{"compound": "K2PrBr5", "space_group": "Pnma", "method": "HSE06", "remark": "4f levels left out", "theoretical electronic band gap [eV]": 5.09}
{"compound": "Tl3Sc(AsO4)2", "space_group": "P-3m1", "method": "HSE06", "theoretical electronic band gap [eV]": 4.31}
{"compound": "Ba2BeSb2", "space_group": "Ibam", "method": "HSE06", "theoretical electronic band gap [eV]": 0.89}
{"compound": "Na3MnPu2Te6", "space_group": "C2/m", "method": "HSE06", "theoretical electronic band gap [eV]": 0.00}
{"compound": "ordered Cu2Br0.5Cl2.5", "space_group": "Pmmn", "method": "r2SCAN", "theoretical electronic band gap [eV]": 0.10}
{"compound": "LiMn3Br8", "space_group": "R-3m", "method": "HSE06", "theoretical electronic band gap [eV]": 0.00}
{"compound": "Sc2FeC2", "space_group": "C2/m", "method": "r2SCAN", "theoretical electronic band gap [eV]": 0.00}
{"compound": "Ca2AgF6", "space_group": "P-1", "method": "HSE06", "theoretical electronic band gap [eV]": 2.88}
{"compound": "K2Na2CeO4", "space_group": "C2/m", "method": "HSE06", "theoretical electronic band gap [eV]": 3.72}
{"compound": "PbCu4(SeO3)4Br2", "space_group": "C2/c", "method": "HSE06", "theoretical electronic band gap [eV]": 2.61}
{"compound": "Ba2TiTaS6", "space_group": "R-3m", "method": "HSE06", "theoretical electronic band gap [eV]": 0.55}
{"compound": "Zr2Ru5GaSi2", "space_group": "P4/mbm", "method": "r2SCAN", "theoretical electronic band gap [eV]": 0.00}
{"compound": "Pb2ZrTiO6", "space_group": "P4mm", "method": "HSE06", "theoretical electronic band gap [eV]": 3.01}
{"compound": "Na2Li2SeS", "space_group": "P4mm", "method": "r2SCAN", "theoretical electronic band gap [eV]": 3.44}
{"compound": "Tl2MgHfO6", "space_group": "R3", "method": "HSE06", "theoretical electronic band gap [eV]": 2.35}
{"compound": "SeBrCl3", "space_group": "Cc", "method": "HSE06", "theoretical electronic band gap [eV]": 3.26}